First-principles data

triclinic YPdF5 in P-1
functional: r²SCAN shifted to the HSE06 gap
index of refraction at 589 nm along a principal axis tilted 47° from a: 1.49
refractive index for 589 nm light polarised at an angle of 28° to the b-axis: 1.58
principal refractive index at 589 nm (axis inclined 18° to c): 1.59

CoNi3Pd4 in C2/m
functional: r²SCAN
average QTAIM atomic volume of Co: 10.7 Å3
average QTAIM atomic volume of Ni: 11.0 Å3
average QTAIM atomic volume of Pd: 15.2 Å3